With r2SCAN, we obtain for Ba2CaZn3O3S3 (R3) (-4.5% (0001) biaxial strain) (remark: without LO-TO splitting) a highest optical phonon frequency at Γ of 559 cm⁻¹.